DFT results

Crystal & Case & Method & Remark & Result \\
\hline
low-density a-InGaZnO4 (ρ = 4.75 g/cm³) & O atom (bonded to 1 Ga and 2 Zn; 3.11 Å from the defect) at an O vacancy holding one H (charge +1; as H on metal; the missing O was bonded to 1 Ga and 3 Zn; nearest metals Ga at 1.7 Å, Zn at 2.0 Å, Zn at 2.3 Å, Zn at 2.6 Å and Ga at 3.8 Å) & LAK on r2SCAN geometries & such values missed their lab check; a learned potential made the glass & quadrupole coupling C_Q of ¹⁷O 3.44 MHz \\
amorphous 2:1:1 indium-gallium-zinc oxide & O atom (bonded to 2 In and 2 Zn; 3.98 Å from the defect) at interstitial H (charge -1; as a hydroxyl; nearest metals In at 2.5 Å, In at 2.7 Å, Zn at 2.8 Å, Zn at 2.8 Å and In at 2.9 Å) & r2SCAN & such values missed their lab check; a learned potential made the glass; the structure isn't a minimum in HSE06; metals trap two of the electrons, and in HSE06 such forms are almost never as stable as charge +1; includes a lasting rearrangement of the glass & quadrupole coupling C_Q of ¹⁷O 1.54 MHz; field-gradient asymmetry η 0.69 \\
amorphous In-Ga oxide (In:Ga = 1:1) & O atom (bonded to 2 In and 1 Ga at 1.84 to 2.20 Å) (the lower in coupling of 2 such), defect-free, quenched sample 2 & r2SCAN & such values missed their lab check; a learned potential made the glass & quadrupole coupling C_Q of ¹⁷O 4.81 MHz; field-gradient asymmetry η 0.59 \\
amorphous 4:1:1 indium-gallium-zinc oxide & O atom (of a hydroxyl; neighbours Zn at 1.99 Å (which has 5 O), Ga at 2.07 Å (5 O), In at 2.24 Å (6 O); H at 1.025 Å; 1.03 Å from the defect) at interstitial H (charge +1; as a hydroxyl; nearest metals Zn at 2.3 Å, In at 2.6 Å, Ga at 2.7 Å, In at 2.7 Å and In at 2.9 Å) & r2SCAN & such values missed their lab check; a learned potential made the glass; includes a lasting rearrangement of the glass & quadrupole coupling C_Q of ¹⁷O -2.88 MHz; field-gradient asymmetry η 0.74 \\
amorphous 4:2:3 indium-gallium-zinc oxide & O atom (bonded to 4 In; 3.00 Å from the defect) at interstitial H (charge +1; as a hydroxyl; nearest metals In at 2.7 Å, Ga at 2.7 Å, In at 2.8 Å, In at 2.8 Å and Ga at 3.2 Å) & r2SCAN & such values missed their lab check; a learned potential made the glass & quadrupole coupling C_Q of ¹⁷O 1.90 MHz; field-gradient asymmetry η 0.65 \\